We ran PBEsol, Reuss's bound at 300 K on orthorhombic NaNb<sub>3</sub>O<sub>6</sub> (No. 71) and found that its Reuss-averaged bulk modulus at 300 K (PBEsol) is 154.7 GPa.